{"formula": "Na2PtI6", "sg": "R-3", "case": "+3% uniaxial strain along [11-20]", "xc": "HSEsol", "calculated bandgap [eV]": 1.60}
{"formula": "hexagonal Ni2InSb", "sg": "#187", "xc": "hybrid DFT (HSE06)", "calculated bandgap [eV]": 0.00}
{"formula": "orthorhombic SnGeSeTe", "sg": "#31", "xc": "TASK", "calculated bandgap [eV]": 0.97}
{"formula": "Hg2Zn3CdSe6", "sg": "P1", "xc": "DFT (LDA)", "remark": "doubtful: the gap is so narrow that the bands may be crossed or inverted", "calculated bandgap [eV]": 0.05}